Calculated properties

Within ωB97M-V without VV10//ωB97X-D3(BJ), gaseous BaO (name: barium monoxide) (remark: not checked against measurements) is found to have an electronic contribution to the mean static polarizability of 6.44 Å^3.